Calculated properties

Calculations on RuGe2 (Pnnm) (on the lattice of PtGe2) with r²SCAN (remark: without LO-TO splitting) yield a top zone-centre optical mode of 346 cm⁻¹. Calculations on CaMn2O8 (P-3m1) with HSE06+D3 (remark: doubtful: it relaxed to a cell whose proportions differ from the given one's by over 8%) yield a mean atomic volume of 16.1 Å³/atom. Calculations on AlSeCl (P3m1) with rVV10 yield a frequency of the highest optical mode at Γ in the computed cell of 539.8 cm⁻¹. Calculations on HfZrSn2Se8 (P-1) with vdW-DF-cx (remark: doubtful: it includes the strain energy of another functional's geometry) yield an alloy formation enthalpy from the C2/m parent compounds ZrSnSe4 and HfSnSe4 of 0.170 meV per atom. With HSE06, we obtain for Ti3Au2Ga (P4/mmm) a mean atomic volume of 16.3 Å³/atom. With r²SCAN+D3(BJ), we obtain for TiF (R-3m) (under 3 GPa) (remark: without LO-TO splitting) a top zone-centre optical mode of 557 cm⁻¹. Calculations on Ag2HgCl2Br2 (C2) ([001]–[010] shear strain: +1.12%) with evGW@r²SCAN yield a calculated Eg of 3.59 eV. With r²SCAN+D3(BJ), we obtain for Li2CS3 (P2_1/m) a mean bond length between the Li site and its 5 nearest neighbours of 2.612 Å. Calculations on Nb2PtNi (P4/mmm) with HSE06 (remark: doubtful) yield a Fermi-surface average of vF of 5.559 10⁵ m/s. With PBEsol, we obtain for LiSr4B3N6 (Im-3m) (remark: without LO-TO splitting) a top zone-centre optical mode of 1673 cm⁻¹. With GW (G0W0 from r²SCAN), we obtain for BiSb3S4Te2 (Cm) a calculated Eg of 0.93 eV. Calculations on ZrFe2Ga (Fm-3m) with r²SCAN+SOC yield a net spin moment of 1.17 μ_B/atom. With r²SCAN, we obtain for Ta4Te5Se3 (Cm) (remark: doubtful: it includes the strain energy of another functional's geometry) an alloy formation enthalpy from the P-3m1 parent compounds TaSe2 and TaTe2 of 8.047 meV per atom. Calculations on ordered Sn0.125Si0.875 (Cm) ((001) plane strained biaxially by +0.8%) with r²SCAN yield a strain energy of 1.552 meV per atom and an average in-plane stress (tensile positive) of 1.415 GPa. Calculations on CaAgBiO4 (I-4) with PBEsol yield a mean atomic volume of 19.8 Å³/atom. With HSE06, we obtain for RbBaBi (P6_3/mmc) an E_f of -0.83 eV/atom.